## HoPd₂Ge₂ (I4/mmm)
r²SCAN results
remark: 4f levels left out
theoretical energy band gap: 0.00 eV